Computed values

Within ωB97M-V/SMD//B3LYP-D4, the third transition state in the aqueous cleavage of the Si-O bond of Si(NH2)3-OSiH3 (a cluster model of silicon oxynitride) by H2PO4⁻ (3 further explicit waters, etchant at 1 mol/L, associative path; at this point: H transfer) is found to have a WBI of the Si–O bond to the leaving group of 0.72, an intrinsic atomic orbital partial charge on the central silicon atom of 1.82 e and a q_IAO(leaving O) of -1.01 e.

the first intermediate in the aqueous cleavage of the Si-O bond of Si-OH at a corner of the cage Si4O6, whose other corners bear H (a cluster model of SiO2) by acid hydrolysis with H3O⁺ (3 further explicit waters, etchant at 1 mol/L, associative path; at this point: adduct) was studied in ωB97M-V/SMD//B3LYP-D4, where its WBI of the Si–O bond to the leaving group equals 0.78, its intrinsic atomic orbital partial charge on the central silicon atom equals 1.88 e and its q_IAO(leaving O) equals -0.89 e.

the fourth transition state in the aqueous cleavage of the Si-O bond of SiF3-OSiH3 (a cluster model of SiO2) by H2O2 (keeping its O-O bond) (3 further explicit waters, etchant at 1 mol/L, associative path; at this point: Si-O breaks) was studied in ωB97M-V/SMD//B3LYP-D4, where its WBI of the Si–O bond to the leaving group equals 0.09, its intrinsic atomic orbital partial charge on the central silicon atom equals 2.01 e and its q_IAO(leaving O) equals -0.90 e.

Within ωB97M-V/SMD//B3LYP-D4, the intermediate in the aqueous cleavage of the Si-O bond of Si(OH)3-OC2H5 (a cluster model of deposited SiO2) by H3PO4 (3 further explicit waters, etchant at 1 mol/L, associative path; at this point: adduct) is found to have a WBI of the Si–O bond to the leaving group of 0.34, an intrinsic atomic orbital partial charge on the central silicon atom of 1.89 e and a q_IAO(leaving O) of -0.56 e.

TS2 for H3O⁺-promoted hydrolytic cleavage of the Si–O bond of Si(OSiH3)(OH)2–OSiH3, a cluster model of SiO2, in water (no further explicit waters, etchant at 1 mol/L, associative path; at this point: Si-O breaks) was studied in ωB97M-V/SMD//B3LYP-D4, where its WBI of the Si–O bond to the leaving group equals 0.17, its intrinsic atomic orbital partial charge on the central silicon atom equals 1.95 e and its q_IAO(leaving O) equals -0.85 e.

the second intermediate in the aqueous cleavage of the Si-O bond of Si(OH)3-OSi(OH)2F (a cluster model of SiO2) by HF (3 further explicit waters, etchant at 1 mol/L, associative path; at this point: adduct) was studied in ωB97M-V/SMD//B3LYP-D4, where its WBI of the Si–O bond to the leaving group equals 0.37, its intrinsic atomic orbital partial charge on the central silicon atom equals 1.93 e, its q_IAO(leaving O) equals -0.89 e and its Wiberg bond index of the newly formed Si–F bond equals 0.53.

the third transition state in the aqueous cleavage of the Si-O bond of Si(OH)F2-OH by water (3 further explicit waters, in pure water, associative path; at this point: H transfer) was studied in ωB97M-V/SMD//B3LYP-D4, where its WBI of the Si–O bond to the leaving group equals 0.49, its intrinsic atomic orbital partial charge on the central silicon atom equals 1.98 e and its q_IAO(leaving O) equals -0.79 e.

the second transition state in the aqueous cleavage of the Si-O bond of Si(OH)3-OSi(OH)3 (a cluster model of SiO2) by HF (1 further explicit water, etchant at 1 mol/L, associative path; at this point: H transfer) was studied in ωB97M-V/SMD//B3LYP-D4, where its WBI of the Si–O bond to the leaving group equals 0.56, its intrinsic atomic orbital partial charge on the central silicon atom equals 1.93 e and its q_IAO(leaving O) equals -1.05 e.

the second transition state for cleavage of the Si–O bond in the SiO2 cluster model Si(OH)2F-OSiH3 by HF2⁻ in water (1 further explicit water, etchant at 1 mol/L, associative path; at this point: Si-O breaks and H transfer) was studied in ωB97M-V/SMD//B3LYP-D4, where its WBI of the Si–O bond to the leaving group equals 0.28, its intrinsic atomic orbital partial charge on the central silicon atom equals 1.99 e and its q_IAO(leaving O) equals -0.89 e.

Within ωB97M-V/SMD//B3LYP-D4, the second transition structure along the aqueous reaction pathway for water-induced Si–O scission in SiO2 modeled as a Si(OH)F2-OSiH3 cluster (2 further explicit waters, in pure water, associative path; at this point: H transfer) is found to have a WBI of the Si–O bond to the leaving group of 0.45, an intrinsic atomic orbital partial charge on the central silicon atom of 1.97 e and a q_IAO(leaving O) of -0.92 e.

the third transition state in the aqueous cleavage of the Si-O bond of Si(OH)3-OH by water (helped by H2SO4) (3 further explicit waters, etchant at 1 mol/L, its parts already together, associative path; at this point: Si-O breaks) was studied in ωB97M-V/SMD//B3LYP-D4, where its WBI of the Si–O bond to the leaving group equals 0.22, its intrinsic atomic orbital partial charge on the central silicon atom equals 1.91 e and its q_IAO(leaving O) equals -0.74 e.

the first transition state in the aqueous cleavage of the Si-O bond of Si(CH3)(OH)2-OSiH3 (a cluster model of a low-k organosilicate) by water (no further explicit waters, etchant at 1 mol/L, associative path; at this point: Si-O forms) was studied in ωB97M-V/SMD//B3LYP-D4, where its WBI of the Si–O bond to the leaving group equals 0.60, its intrinsic atomic orbital partial charge on the central silicon atom equals 1.80 e, its q_IAO(leaving O) equals -1.03 e and its forming-bond Si–O Wiberg index equals 0.32.